Computed values

Ag2CuSbTe4 (space group I-42m), (100) surface, 12.4 Å film by DFT-PBEsol => N(E) within ~0.2 eV of EF 0.450 states/eV per atom